With PET-OMat-S (machine-learned potential), we obtain for TiZrAg (I4mm, #107) a compression modulus of 99 GPa.

With PET-OMat-S (machine-learned potential), we obtain for RuCoNiAl<sub>3</sub> (P4mm, #99) a compression modulus of 171 GPa.

Calculations on P<sub>2</sub>Se<sub>3</sub> (P-3m1, #164) with MACE-MPA-0+D3(BJ) (machine-learned potential) yield a compression modulus of 46 GPa.

Calculations on Y<sub>2</sub>SiAlC (P4/mmm, #123) with HSE06 yield a compression modulus of 101 GPa.

With PBEsol, we obtain for NbNi (P4/mmm, #123) a compression modulus of 210 GPa.

With PBEsol, we obtain for Nb<sub>5</sub>Ti (C2/m, #12) a compression modulus of 168 GPa.

Calculations on Nb<sub>2</sub>TiC<sub>3</sub> (Immm, #71) with PBEsol yield a compression modulus of 304 GPa.

Calculations on Ba<sub>2</sub>YAsO<sub>6</sub> (Fm-3m, #225) with SOGGA yield a compression modulus of 154 GPa.

With PBEsol, we obtain for Ca<sub>3</sub>Sc<sub>4</sub>O<sub>9</sub> (R-3, #148) a compression modulus of 144 GPa.

Calculations on CaYTeSe (R3m) with PBEsol yield a compression modulus of 60 GPa.

With PET-OMAD-S (machine-learned potential), we obtain for Sc3AlPb (Pm-3m) a compression modulus of 51 GPa.

Calculations on In<sub>3</sub>PSb<sub>2</sub> (P3m1, #156) with PET-OMat-S+D3(BJ) (machine-learned potential) yield a compression modulus of 44 GPa.

With r2SCAN, we obtain for CaAl2As2 (R-3m) a compression modulus of 64 GPa.

With SevenNet-0 (machine-learned potential), we obtain for Ru2PdSi2 (P4/mbm) a compression modulus of 200 GPa.

Calculations on HfSnGe2O8 (Cmm2) with PET-MAD-S 1.6 (machine-learned potential) yield a compression modulus of 223 GPa.

With SevenNet-l3i5+D3(BJ) (machine-learned potential), we obtain for KMgZnBO<sub>3</sub>Cl<sub>2</sub> (R3, #146) a compression modulus of 29 GPa.

Calculations on AgCdAlTe3 (Cm) with PBEsol yield a compression modulus of 46 GPa.

Calculations on V<sub>3</sub>Pd (Cmmm, #65) with SevenNet-l3i5 (machine-learned potential) yield a compression modulus of 190 GPa.

With HSE06, we obtain for TiCoAl (I4mm) a compression modulus of 161 GPa.

With PBEsol, we obtain for Na<sub>2</sub>HfF<sub>6</sub> (P-62m, #189) a compression modulus of 65 GPa.

Calculations on Ca<sub>3</sub>SeC<sub>3</sub> (Cmmm, #65) with PBEsol+D4 yield a compression modulus of 61 GPa.

Calculations on HgZn<sub>3</sub>S<sub>3</sub>Se (R3m, #160) with Stillinger-Weber (force field) yield a compression modulus of 86 GPa.

Calculations on Nb<sub>4</sub>Co (Fmmm, #69) with PBEsol yield a compression modulus of 193 GPa.

With PBEsol, we obtain for MgPdAgIn (F-43m, #216) a compression modulus of 105 GPa.